Computed values

Compound, Space group, Case, Functional, Remark, Result
monoclinic HfO2, P21/c, "vacancy of O, on the O site with 3 Hf neighbours at a mean 2.08 Å, net spin 1 μB at charge +1 and 0 μB at charge 0, in a metastable form at charge 0", HSE06 hybrid DFT, -, configuration-coordinate difference ΔQ between the q = +1 and q = 0 equilibrium geometries 3.44 amu^½ Å; peak atomic displacement for the +1/0 charge-state pair 0.18 Å
"a-InGaZnO4 (low density, 5.24 g/cc)", -, "O atom (bonded to 1 In, 1 Ga and 1 Zn at 1.85 to 2.08 Å), defect-free quenched configuration #4", LAK on r²SCAN geometries, such values missed their lab check; a learned potential made the glass, nuclear quadrupole coupling constant C_Q of ¹⁷O 5.06 MHz
gas-phase ion-pair formation e⁻ + TaF4(OSiMe3) → TaF3(OSiMe3)⁺ + F⁻ + e⁻, -, -, PBE0-D3(BJ)//ωB97X-D3(BJ), not checked against measurements, thermochemical threshold at 0 K 9.02 eV
uncovered Ru(0001) surface, -, "reaction ZnEt* → Zn* + Et* (further dissociation; following ZnEt2 → ZnEt* + Et*; the grafted Zn is bonded to three Ru of the surface), 1.01 nm² surface cell", r²SCAN+rVV10, -, d(Zn–C) at the TS (bond cleaved) 2.04 Å; lower bound on the imaginary frequency of the transition state 106 cm⁻¹
"AlCl3 on Si(100)(2×1) with a single NH2 and a single H on each dimer, the NH2 groups aligned on one side of the row", -, "molecular adsorption, coverage 0.85 nm⁻²", r²SCAN+rVV10, -, net Bader charge of the adsorbate -0.02 e; E_vac(after adsorption) − E_vac(before adsorption) 1.16 eV
the Al vacancy on Al-terminated L12 Al3Lu(110), -, "ideal cut, lowest-energy termination", r²SCAN + transition-state theory with r²SCAN vibrations, this method missed its lab check on pure metals' adatoms; a lower path may exist; this ideal face wouldn't be stable in equilibrium, "lg D_defect (D in cm²/s, 300 °C, ⊥ [001]) -15.2; log10 surface mass diffusivity δD [cm³/s], stoichiometric crystal, across [001], 100 °C -34.6; log10 surface mass diffusivity δD [cm³/s], stoichiometric crystal, across [001], 300 °C -25.8; log10 surface mass diffusivity δD [cm³/s], stoichiometric crystal, across [001], 400 °C -23.4"
a-SiO2 with an OH site density of 4.1 sites/nm², -, "reaction [C2H3O2]* + Ru(PhEt)(Et-chd) → [C2H3O2]Ru(PhEt)* + Et-chd (Ru(PhEt)(Et-chd) = (1-ethyl-1,4-cyclohexadiene)(ethylbenzene)ruthenium) at a full inhibitor layer of acetic acid (bound by AcOH + OH* → C2H3O2* + H2O; 3.4 per nm²), 1.45 nm² supercell", HSE06-D3(BJ)//r²SCAN+rVV10, not checked against measurements; one patch of a glass that a learned potential made; the slab has a lower form, ΔEr for non-interacting reactants going to non-interacting products 2.39 eV
the reaction IrH(CO)* → Ir(CO)* + H* on Ir(111), -, -, harmonic transition-state theory on r²SCAN+rVV10//rev-vdW-DF2, the same calculation in rev-vdW-DF2 missed its lab check on barriers, "log10(kf/s⁻¹) at 200 °C 10.4; log10(kf/s⁻¹) at 300 °C 10.9; log10(kf/s⁻¹) at 400 °C 11.3; 300 °C reverse rate constant per site at unit coverages, log10(k/s⁻¹) 12.1"
"MoTe2 (2H polytype, P63/mmc) containing 5.4×10²⁰ As atoms per cm³ on 2.08% of its Te lattice sites", -, "layered bulk crystal, periodic neutral dopants, pristine r2SCAN+rVV10 cell, no SOC", LAK on r²SCAN+rVV10 geometries, not checked against measurements, doping-induced valence-band-edge shift ΔEv for the lowest split component (minority spin) -0.300 eV; spectral weight of the lowest VBM-derived level (minority spin) 22 %; energy of the second-lowest minority-spin VBM-derived level relative to the undoped VBM 0.176 eV; minority-spin spectral weight of the second-lowest VBM sublevel 77 %
reactant complex of the gas-phase reaction HfCp2Cl2 + cyclo[OSiH2OSiH2OSiH2] → Hf(OSiH2OSiH2OSiH2Cl)Cp2Cl, -, singlet; second reactant: a molecular model of a siloxane ring of three Si; surface modeled: silica, PW6B95-D3(BJ)//ωB97X-D3(BJ), not checked against measurements, enthalpy relative to the separated reactants at 298 K -34.0 kJ/mol
Cl/TiN(100) at a coverage of 11.2 atoms/nm² on the initially bare surface, -, "recoil ejection of Cl from the surface, outermost Cl atom with 1 Cl-Ti bond to the surface, 3.312 eV recoil along the outward surface normal, 0.71 nm² cell, 0 K, single trajectory", r²SCAN molecular dynamics, the fragment may still share charge with the slab where its flight was stopped, "strongest attractive force pulling the chlorine atom back towards the surface 2.13 eV/Å; upward displacement of the Cl atom at maximum force 0.57 Å; θ_exit (from the surface normal, as the Cl comes clear) 1 degrees; lateral kinetic energy of the Cl atom as it clears the surface 0.00 eV; E_kin of the slab at the instant the ejected Cl clears the surface 0.34 eV; maximum slab-atom displacement d_max as the Cl clears the surface 0.20 Å"
phosphosilicate glass with one P to eight Si (modelled as Si32P4O74), -, "reaction P-O + HF → P-F + H-O of one molecule with one P-O bond, at one 1.57 Å bond picked as typical, with the attacked P bonded to 4 O, and the leaving O to 1 P and 1 Si at an angle of 132° to the bond, in the product", r²SCAN+rVV10, the glass is a bond-switching model, d(P–O) between the attacked and leaving atoms 2.89 Å; P–F_mol distance at the attacked P 1.55 Å; distance between the F of the molecule and the transferred H 3.94 Å; interatomic distance between the departing O and the migrating H 0.98 Å
amorphous In-Ga-Zn oxide (In:Ga:Zn = 5:1:6), -, "Zn atom (neighbours O at 1.90, 1.93 and 1.99 Å; H at 1.72 Å; nearest metal Zn at 3.17 Å; 1.72 Å from the defect) at interstitial H (charge 0; as H on metal; nearest metals Zn at 1.7 Å, Zn at 1.8 Å, Ga at 2.9 Å, In at 3.0 Å and Zn at 3.1 Å)", LAK on r²SCAN geometries, a learned potential made the glass; the structure isn't a minimum in HSE06; the isotropic part lacks core polarization; this form is never the stable one in HSE06, isotropic part of the ⁶⁷Zn hyperfine interaction -31.8 MHz; ⁶⁷Zn HFC tensor principal value of least magnitude -17.6 MHz; ⁶⁷Zn HFC tensor principal value of intermediate magnitude -33.0 MHz; largest-magnitude principal value of the ⁶⁷Zn hyperfine tensor -44.8 MHz
Si incorporated on an interfacial Al lattice site in a commensurate Al3Sc(111)/Ti(0001) heterostructure, -, "area per solute 0.87 nm², surface cell ratio 1:4, relative rotation 0°, residual Ti strain -1.6% / -1.6%", r2SCAN meta-GGA, "this method missed its lab check; an idealized interface, with no sites tried inside the Ti; a lower structure may exist; a lower, rearranged form isn't counted; the conductor would break within itself first", "Rice-Wang strengthening energy per solute atom (positive = strengthening, negative = embrittling), solute remaining on the Al3Sc surface -0.06 eV; ΔW_sep/A, solute on the Al3Sc fracture surface -0.01 J/m2"
single gas-phase pair of neutral Be and O atoms, -, best candidate found for the electronic ground state, scalar-relativistic r²SCAN, -, highest occupied molecular orbital energy at a separation of 0.6 Å -4.32 eV; highest occupied molecular orbital energy at a separation of 0.7 Å -4.74 eV; highest occupied molecular orbital energy at a separation of 0.8 Å -5.13 eV; highest occupied molecular orbital energy at a separation of 0.9 Å -5.43 eV; highest occupied molecular orbital energy at a separation of 1 Å -5.96 eV; highest occupied molecular orbital energy at a separation of 1.1 Å -6.41 eV
clean (111) surface of copper, -, "reaction Hf(NMe2)4 → Hf(NMe2)3* + NMe2* (Hf(NMe2)4 = tetrakis(dimethylamido)hafnium) at a full inhibitor layer of ethanol (bound by EtOH → C2H5O* + ½ H2; 4.7 per nm²), less one molecule per cell,, 1.48 nm² supercell", optB88-vdW//r²SCAN+rVV10, "not checked against measurements; a product has no bond to the surface, and might desorb; includes a rearrangement of the surface; the inhibitors move aside, over an unknown barrier", energy of the adsorbed products relative to the separated reactants -1.27 eV
amorphous In-Ga-Zn oxide (In:Ga:Zn = 3:1:1), -, "O atom (bonded to 1 In, 1 Ga and 1 Zn; 2.92 Å from the defect) at an O vacancy holding one H (charge +1; as H on metal; the missing O was bonded to 1 In and 3 Zn; nearest metals Zn at 2.0 Å, Zn at 2.1 Å, Zn at 2.4 Å, In at 2.5 Å and In at 3.0 Å)", HSE06 on r²SCAN geometries, such values missed their lab check; a learned potential made the glass, nuclear quadrupole coupling constant C_Q of ¹⁷O 4.88 MHz
"antipolar orthorhombic (Pbca) ZrO2 doped with 18.8 cat.% Bi, charge-compensated by oxygen vacancies on 4.69% of the O sites", -, "fully relaxed, single Zr26Bi6O61 SQS", DFT-LDA, not checked against measurements; a more distorted form of the stress-free polar phase is lower, E − E_Pca2_1 -4.5 meV per formula unit
reaction [In(C2H6O7P2)(OH)(H2O)3](aq) ⇌ [In(C2H5O7P2)(OH)(H2O)3]⁻(aq) + H⁺(aq), -, "ligand, in any protonation state: 1-hydroxyethane-1,1-diphosphonate", ωB97M-V/C-PCM//B3LYP-D4 with no outer waters and a literature proton hydration energy, the same calculation in ωB97M-V/SMD missed its lab check, ionisation constant pKa at 25 °C -0.4
fragmentation of the vapor-phase tetrahydrofuran adduct GaH3·THF on electron capture into a neutral hydrogen atom and [GaH2·THF]⁻ (a cluster of weakly bound fragments), -, thf: tetrahydrofuran, CCSD(T)//ωB97X-D3(BJ), not checked against measurements, thermochemical threshold at 0 K 2.68 eV
amorphous In-Ga-O with In:Ga = 1:1, -, "H atom (of a hydroxyl; nearest O at 0.982 and 1.73 Å; its O has Ga at 2.04 Å (which has 5 O), In at 2.09 Å (6 O)) at interstitial H (charge +1; as a hydroxyl; nearest metals In at 2.7 Å, Ga at 2.7 Å, In at 2.7 Å, Ga at 2.8 Å and In at 2.9 Å)", HSE06 on r²SCAN geometries, "such values missed their lab check, which had only other elements; a learned potential made the glass; includes a lasting rearrangement of the glass", ²H C_Q 0.235 MHz; quadrupolar asymmetry 0.05
"initially bare cubic TaN(100), after adsorbing 20.8 Cl per nm²", -, 0.77 nm² cell, r²SCAN+rVV10, "a rebuilt layer, which a real surface needn't reach; r2SCAN+rVV10's magnetism here may be an artefact; the slab may be too thin; the starting surface has a lower form", back bonds broken per computational cell 16
3-layer MoS2 with AbA CaC AcA stacking, -, "site letters run upward through the stack, cations lowercase and anions uppercase", rev-vdW-DF2, not checked against measurements, a (fixed at the monolayer value) 3.163 Å; interlayer adhesion energy per interface 22.67 meV/Å^2; electrostatic potential jump from the vacuum below to the vacuum above 62.9 mV; vertical 2D polarization (up is positive) 0.557 pC/m
breakdown of CH3CH(C)NCHCNCCH already adsorbed on nickel (111) into CH3CH(C)NCHCNC* and CH*, -, -, harmonic transition-state theory on RPBE//rev-vdW-DF2, the saddle has no imaginary mode on a rigid slab; the surface itself rearranges, "log10(kf/s⁻¹) at 200 °C 3.8; log10(kf/s⁻¹) at 300 °C 5.3; log10(kf/s⁻¹) at 400 °C 6.4; 300 °C reverse rate constant per site at unit coverages, log10(k/s⁻¹) 3.9"